diamond cubic Si (Fd-3m), Bi on Si's site next to Zn on Si's site, charge 0, spin 1/2, about Cs symmetry, nucleus: Si with 3 Si at 2.33 to 2.35 Å and 1 Bi at 2.63 Å, 6.25 Å from the atom with the most spin by HSE06 hybrid DFT (remark: probably depends on the cell's size; the isotropic part lacks core polarization) -> Fermi-contact hyperfine coupling a for silicon-29 -1.96 MHz, silicon-29 dipolar hyperfine coupling constant (A∥ − A$_{iso}$)/2 -3.73 MHz
bare AlN(10-10), F atom (in C4F3; bonded to C; F-C 1.30 Å) of reacted hexafluorobutadiene (split into 3 × F (on Al) and C4F3 (on Al and N)), coverage 1.08 per nm² by HSE06 ΔSCF on r2SCAN+rVV10 geometries (remark: its lab check passed, but had no case like this; other products may be lower) -> BE(F 1s) relative to E$_{vac}$ of the surface prior to adsorption (single-line experimental calibration) 691.94 eV
elementary step CH$_3$NC(CH)N* → CH$_3$NCCH* + N* on the Al/Cu-terminated θ-CuAl$_2$(101) surface by rev-vdW-DF2 (remark: the surface itself rearranges) -> r(C···N) of the scissile bond in the transition structure 2.15 Å, imaginary frequency of the transition state (magnitude, rigid slab) 311 1/cm, net atomic Bader charges summed over the adsorbate in the transition state -3.31 e, ΔZPE‡ (forward) -0.10 eV
SiBCN glass (H atomic fraction 8%, model stoichiometry Si$_{28}$B$_{24}$N$_{54}$C$_8$H$_{10}$), reaction B-C + CH3OH → B-OCH3 + H-C of one molecule with one B-C bond, at one 1.55 Å bond picked as typical, with the attacked B bonded to 2 N and 1 C, and the leaving C to 2 B and 2 Si at angles of 99°, 111° and 118° to the bond, at the transition state by r2SCAN+rVV10 (remark: the glass is a bond-switching model) -> imaginary-mode wavenumber with the rest of the host held rigid 1157 1/cm, B(attacked)–C(leaving) distance 1.83 Å, distance of the molecule's oxygen atom from the attacked boron atom 1.55 Å, r(O_mol···H_transferred) 1.34 Å, leaving C–transferred H separation 1.33 Å
single interstitial Ga atom in a-Ti$_{47}$N$_{33}$O$_{20}$, relaxed from the largest voids, mean over sites by RPBE on r2SCAN geometries (remark: not checked against measurements; a learned potential made the glass; the glass settled further at some sites) -> dissolution energy relative to bulk Ga 1.71 eV
SiO2 on Si0.75Ge0.25(001) strained to Si, Si dangling bond (backed by two Si and one Ge, a centre of the Pb family) with added S near the interface, 0.9 Å into the Si0.75Ge0.25 from interface 1 by HSE06 hybrid DFT (remark: one site in one model; shallow levels aren't counted; a lower structure may be missing; the passivant also bonds to other atoms; the defect moves or rebonds away from this site) -> preferred charge state in the p-type limit (Fermi level at the Si$_{0.75}$Ge$_{0.25}$ VBM) 1 e, lowest-energy charge state with the Fermi level at the Si$_{0.75}$Ge$_{0.25}$ CBM -1 e
O vacancy with added Cl near the interface of nitrided SiO2 on the polar faces of 4H-SiC, 0.9 Å into the amorphous SiO2 from interface 1, the Si face, (0001), of 4H-SiC against nitrided SiO2 by r2SCAN meta-GGA (remark: one site in one model; not checked against measurements) -> binding energy E$_b$ referenced to an isolated Cl atom, positive for a bound state, with the defect charge unchanged at +1 4.65 eV, binding energy E$_b$ referenced to an isolated Cl atom, positive for a bound state, with the defect charge unchanged at 0 2.25 eV, Cl binding energy E$_b$ (vs. free atom, positive = bound, E$_F$ at the 4H-SiC VBM) 4.39 eV, Cl binding energy E$_b$ (free-atom reference, positive if bound, E$_F$ at 4H-SiC midgap) 3.09 eV, E$_{bind}$(Cl) (isolated-atom reference, exothermic positive, E$_F$ = E$_{CBM}$ of 4H-SiC) 2.25 eV
O diffusion toward the bulk at the Si-terminated NbSi$_2$(10-12) surface, 1.0 O atoms/nm², from its most stable site on the surface to that up to 2.15 Å deep by r2SCAN+rVV10 + harmonic transition-state theory on rescaled rev-vdW-DF2 geometries and vibrations (remark: not checked against measurements; the saddle leads to a state with a displaced host atom) -> log10 of the rate coefficient in 1/s at 200 °C -11.7, log10 of the rate coefficient in 1/s at 300 °C -7.4, log10 of the rate coefficient in 1/s at 400 °C -4.4
zincblende ZnS, Ta$_{\mathrm{Zn}}$ by r2SCAN with HSE06 band edges -> no-phonon line energy for electron trapping by the defect in charge state +2 2.14 eV, E$_{rel}$ (e⁻ capture at q = +2) 0.34 eV, average vibrational quantum for electron capture by a centre of charge +2 35 meV, lower-bound Huang-Rhys factor for capture of an electron by the defect with charge +2 9.6, classical barrier height E$_b$ for radiationless electron capture at defect charge +2 2.38 eV, FWHM at 300 K of the luminescence from electron capture by a centre of charge +2 0.33 eV
gaseous AlCl3(PMe3), name: trichloro(trimethylphosphine)aluminium by G0W0@ωB97X-D3(BJ)//ωB97X-D3(BJ) -> E$_B$ of occupied level 1 (numbered from the HOMO, degenerate levels grouped) 10.4 eV
IrSi (No. 62), Co interstitial migration, axes b < a < c by PBEsol on r2SCAN geometries (remark: not checked against measurements) -> migration barrier E$_m$ (∥ [010]) 2.34 eV, migration energy in the (100) plane 2.97 eV, activation energy for migration in three dimensions 2.97 eV, transition-state solution energy of Co, highest saddle, vs. elemental bulk Co 3.12 eV
unsupported 8-cation-layer (101) slab cleaved from ferroelectric o-ZrO$_2$ (Pca21), polar axis c, with 5 H2O taken up on each face per 37 Å² cell by r2SCAN+rVV10 (remark: not checked against measurements; it may have no barrier to the lower form; only metastable) -> mid-film polar off-centering as a proportion of bulk, measured along the bulk off-centering direction 44 %, magnitude of the in-plane cation–anion polar displacement at the film center 0.128 Å, mid-film polar displacement δ$_z$ (cations relative to anions, z toward the positive face) 0.056 Å
luzonite-type Ga$_{0.75}$Al$_{0.25}$As, Sn$_{\mathrm{Al}}$, an ordered alloy by r2SCAN with HSE06 band edges + a hydrogenic model with r2SCAN's band mass (remark: this method missed its lab check) -> (+/0) donor level above the valence band 1.66 eV, (+/0) donor level below the conduction band 0.01 eV
the aqueous cleavage of the In-N bond of In(OH)2(H2O)-NHIn(OH)2(H2O) (a cluster model of InN) by HF with H3O⁺, 3 further explicit waters, etchant at 1 mol/L, its parts already together, a path on which the metal first binds the new group by ωB97M-V/SMD//B3LYP-D4 (remark: this method missed its lab check; the change with temperature is unreliable; the metal has fewer neighbors than in many solids, so may react far more easily than its film; the metal may hold too few waters; ωB97M-V's barriers on metals are below measured ones; forms with a further bridge, which can be much lower, were left out) -> ΔG‡ at 80 °C (maximum rise in G from the reactants or any prior minimum) 81.0 kJ/mol, log10 of the reaction rate per bond in 1/s from the Eyring equation at 80 °C with the preassociated etchant complex at 1 M 0.9
a-In–Ga–Zn–O with cation ratio In:Ga:Zn = 1:3:6, O atom (bonded to 1 Ga and 2 Zn at 1.83 to 1.96 Å), defect-free, quenched sample 7 by r2SCAN meta-GGA (remark: such values missed their lab check; a learned potential made the glass) -> ¹⁷O quadrupole coupling C_Q (eQV_zz/h) 5.30 MHz, EFG asymmetry parameter η 0.73
m-HfO$_2$, Sc$_{\mathrm{Hf}}$-W$_{\mathrm{Hf}}$, charge 0, spin 1/2, about C1 symmetry, nucleus: Sc with 7 O at 2.05 to 2.31 Å, part of the defect, 3.26 Å from the atom with the most spin by HSE06 hybrid DFT (remark: transition-metal guests' couplings missed their lab check) -> isotropic ⁴⁵Sc hyperfine coupling constant A$_{iso}$ 9.18 MHz, axial ⁴⁵Sc HFC parameter b (A$_∥$ = A$_{iso}$ + 2b) 1.00 MHz